First-principles data

Crystal & Space group & Case & Functional & Remark & ⟨d⟩ from the doped site to its 4 NNs [Å] \\
\hline
GeSi$_7$ & No. 160 & point defect Ga$_{\mathrm{Ge}}$, site fraction 1/4 & LDA & doubtful & 2.361 \\